Within r²SCAN+rVV10, WHfSTe3 (P3m1) (using the WMoSTe3 cell parameters) is found to have a density of electronic states g(E) within roughly 0.2 eV on either side of the Fermi level of 0.390 states/eV per atom. Within MS2, WSnS3Se (P3m1) is found to have a density of electronic states g(E) within roughly 0.2 eV on either side of the Fermi level of 0.190 states/eV per atom. Li2ScYS4 (lithium scandium yttrium sulfide) (C2/m) was studied in MACE-MPA-0 (machine-learned potential), where its lowest optical phonon frequency at Γ (imaginary shown as negative) equals 106.2 cm^-1. Within r²SCAN+D3(BJ), B4N3P (P-43m) is found to have a mean atomic volume of 7.3 Å³/atom. Within DFT (PBE), TiCrC (P3m1) is found to have a density of electronic states g(E) within roughly 0.2 eV on either side of the Fermi level of 0.842 states/eV per atom, a Fermi-surface average of vF of 1.757 10⁵ m/s, a degree of spin polarisation around EF of -16.68 %, a maximum local spin moment of 0.480 μB, an orientationally averaged unscreened plasma frequency of 2.670 eV and a ħω_p,ab of 2.898 eV. W2SeS6O3 (Cmmm) was studied in PET-OMat-S (machine-learned potential), where its lowest optical phonon frequency at Γ (imaginary shown as negative) equals -424.6 cm^-1. Within r2SCAN meta-GGA, Mg3SeTe2 (Imm2) (+2.25% equibiaxial strain in (010), other strain components zero) is found to have a nearest-neighbor distance averaged over all atoms of 2.692 angstrom, a shortest center-to-vertex distance in the Te coordination polyhedron of 2.824 angstrom and a distance from tellurium to the furthest atom in its first coordination sphere of 2.830 angstrom. lanthanum scandate (Pmm2) was studied in DFT (PBE), where its ΔEf equals -3.25 eV atom⁻¹. Within WC, rock salt tungsten mononitride is found to have a density of electronic states g(E) within roughly 0.2 eV on either side of the Fermi level of 0.637 states/eV per atom and a Fermi-surface average of vF of 8.395 10⁵ m/s. Within DFT (PBE), Mg6SnZnSe8 (magnesium tin zinc selenide) (C2/m) (-2% (001) biaxial strain) is found to have a distance from selenium to the furthest atom in its first coordination sphere of 2.895 angstrom and an out-of-plane strain normal to (001) of 1.370 %. CdZnSe2 (P-4m2) (+1% biaxial strain in the (001) plane) was studied in r²SCAN+rVV10, where its orientationally averaged effective hole mass (harmonic average) equals 0.251 m_e. Within DFT-LDA, SnGe3Si2N8 (Pm) (+0.5% biaxial strain in the (001) plane) is found to have a distance from silicon to the furthest atom in its first coordination sphere of 1.819 angstrom and an out-of-plane strain normal to (001) of -0.316 %.